| Compound | Symmetry | Case | Functional | Result |
|---|---|---|---|---|
| VNbCN | P4/mmm | -2.4% biaxial strain in the (001) plane | PBEsol | mean atomic volume 9.4 A^3/atom |
| Mn₃Co₂NiSi₆ | Cmmm, orthorhombic | - | PBEsol | calculated density 5.544 g cm⁻³; average nearest-neighbour interatomic distance 2.356 Å; cell parameter a 4.853 Å; cell length b 8.246 Å; unit-cell edge length c 7.632 Å; Si-site bond length averaged over the 6 nearest neighbours 2.374 Å |